silicon-doped wurtzite AlN (6.25% of the cation sites) with 2.08% compensating cation vacancies, (0001) film, equibiaxial strain +1%, one SQS realization, cell contents Al44Si3N48 by r²SCAN+rVV10 (remark: not checked against measurements) -> c-axis longitudinal speed of sound under open-circuit conditions 10.86 km/s
lanthanum-doped wurtzite AlN (8.33% of cation sites), (0001) film, equibiaxial strain -2%, one SQS realization, cell contents Al44La4N48 by r²SCAN+rVV10 (remark: not checked against measurements) -> c-axis longitudinal speed of sound under open-circuit conditions 10.07 km/s
wurtzite-phase Al0.67Sc0.33N in which phosphorus occupies 2.08% of the anion positions, zero stress, one Al32Sc16PN47 special quasirandom structure (SQS) by DFT (LDA) -> c-axis longitudinal speed of sound under open-circuit conditions 8.58 km/s
AlN (wurtzite), In content 8.33% and Lu content 8.33% of cation sites, zero stress, one Al40In4Lu4N48 special quasirandom structure (SQS) by DFT (LDA) -> c-axis longitudinal speed of sound under open-circuit conditions 8.73 km/s
AlN (wurtzite), Sr content 8.33% and Ge content 8.33% of cation sites, zero stress, one Al40Sr4Ge4N48 special quasirandom structure (SQS) by DFT (r2SCAN) -> c-axis longitudinal speed of sound under open-circuit conditions 9.65 km/s
GaN (wurtzite), Ca content 16.7% and Nb content 8.33% of cation sites, zero stress, one Ga36Ca8Nb4N48 special quasirandom structure (SQS) by r²SCAN+rVV10 (remark: not checked against measurements) -> c-axis longitudinal speed of sound under open-circuit conditions 6.96 km/s
vacancy-compensated Be-doped wurtzite Al0.67Sc0.33N (Be on 6.25% of cation sites, vacancies on 2.08% of N sites), zero stress, one Al29Sc16Be3N47 special quasirandom structure (SQS) by DFT (LDA) -> c-axis longitudinal speed of sound under open-circuit conditions 8.50 km/s
GaN (wurtzite), Mg content 16.7% and Zr content 16.7% of cation sites, zero stress, one Ga32Mg8Zr8N48 special quasirandom structure (SQS) by r²SCAN+rVV10 (remark: not checked against measurements) -> c-axis longitudinal speed of sound under open-circuit conditions 7.09 km/s